First-principles data

Compound & Space group & Functional & Volume [A^3/atom] \\
\hline
Sr3Tl & P4/mmm & HSE12s & 45.5 \\